Calculated properties

Crystal & Space group & Theory & Reflectance (450 nm) [%] & Reflectance (550 nm) [%] & Reflectance (633 nm) [%] & Reflectance (650 nm) [%] \\
\hline
ZrTi2Mn & Immm & r2SCAN & 59 & 59 & 59 & 60 \\
MgNiBi & P4/nmm & r2SCAN & 44 & 39 & 37 & 36 \\
Sc2NiGa3 & Cm & r2SCAN & 49 & 46 & 49 & 50 \\
CaAu2Ga2 & I4/mmm & r2SCAN & 66 & 67 & 72 & 71 \\